formula, symmetry, functional, remark, result
Fe3Co2Pt, P4/mmm, optB88-vdW, -, computed band gap 0.00 eV
ordered AlAs0.5Sb0.5, No. 160, PET-MAD-S 1.6 (machine-learned potential), without LO-TO splitting, ω_max(Γ) 353 cm-1